Calculated properties

Cs1 Pd1 S2 Tl1 [Cm] | MACE-MPA-0 (machine-learned potential) | average volume per atom: 29.8 Å3/atom
Ag1 S3 Sc1 Sr1 [Cmcm] | evGW@r²SCAN | calculated band-gap energy: 3.28 eV
Ba2 Bi2 O2 Se3 [C2/m] | PBEsol | electron band mass: 0.33 m_0
K2 S1 Sb1 Sc1 Te3 [Pm], -2.4% axial strain in the [001] direction | r²SCAN | lowest optical phonon frequency at Γ (imaginary shown as negative): 48.90 1/cm | average high-frequency dielectric constant: 8.406 | n_avg (long-wavelength limit, mean over directions): 2.899